Formula; Space group; System; Functional; Remark; Result
wurtzite GaN; P6_3mc; Li–vacancy defect pair (Li_Ga–V_N), defect charge of +1; r2SCAN meta-GGA; such values missed their lab check, which had only other elements; "Ga 2p binding-energy shift from the defect-free crystal in the initial-state approximation (average of 2 atoms 2.9 Å from the defect center) 1.48 eV; Ga 2p EB(defective) − EB(pristine) in the initial-state picture for an atom 3.0 Å from the defect centre 1.37 eV; Ga 2p binding-energy shift from the defect-free crystal in the initial-state approximation (average of 4 atoms 3.3 Å from the defect center) -0.01 eV; Ga 2p binding-energy shift from the defect-free crystal in the initial-state approximation (average of 2 atoms 3.7 Å from the defect center) -0.09 eV; Ga 2p EB(defective) − EB(pristine) in the initial-state picture for an atom 3.8 Å from the defect centre -0.11 eV; Ga 2p EB(defective) − EB(pristine) in the initial-state picture for an atom 3.9 Å from the defect centre -0.11 eV"
zinc-blende GaP; F-43m; H–H defect pair (H_i–H_i), defect charge of 0; r2SCAN meta-GGA; "such values missed their lab check, which had only other elements; one k-point can split like atoms by about 0.3 eV"; "Ga 2p binding-energy shift from the defect-free crystal in the initial-state approximation (average of 4 atoms 2.4 Å from the defect center) 0.08 eV; P 2p binding-energy shift from the defect-free crystal in the initial-state approximation (average of 3 atoms 2.7 Å from the defect center) 0.00 eV; P 2p binding-energy shift from the defect-free crystal in the initial-state approximation (average of 3 atoms 2.8 Å from the defect center) -0.03 eV; Ga 2p binding-energy shift from the defect-free crystal in the initial-state approximation (average of 4 atoms 4.5 Å from the defect center) 0.00 eV"